Computed values

[r2SCAN-L] Mg2CdSe2Te in Cmc21: heat of formation = -1.06 eV per atom
[r²SCAN] ordered Zr0.5Ti1.5Ta in P4/mmm: heat of formation = 0.11 eV per atom
[r²SCAN] Mg2HgO3 in C2/c: Hg-site bond length averaged over the 6 nearest neighbours = 2.382 Å
[r²SCAN] ordered Hg0.75Zn0.25S0.75Te0.25 in R3m (remark: doubtful: the gap is so narrow that the bands may be inverted): me* = 0.03 mₑ